Simulation summary

Crystal	System	Theory	Remark	E(singlet) − E(triplet) [eV]
gaseous NbFCl3⁻	triplet, anion of: trichlorofluoroniobium	r2SCAN-D4//ωB97X-D3(BJ)	the singlet is spin-contaminated, so the true gap is probably about twice this	0.42